Simulation summary

* ScHf$_{4}$Ti in Amm2: r²SCAN (remark: without LO-TO splitting) highest optical phonon frequency at Γ 230 cm⁻¹
* La$_{4}$RuAu in Cmmm: PBEsol+DMFT largest long-lived d-shell local moment in the paramagnetic state 0.059 Bohr magnetons, highest instantaneous on-site magnetic moment of the d electrons 1.460 Bohr magnetons, quasi-particle mass in units of the bare band mass 1.007
* Pt4Au in R-3m: OFR2 formation energy 0.0 eV/atom
* LiIrS$_{2}$ in P$\bar{3}$m1: rev-vdW-DF2 (remark: doubtful) electron band mass 0.43 m₀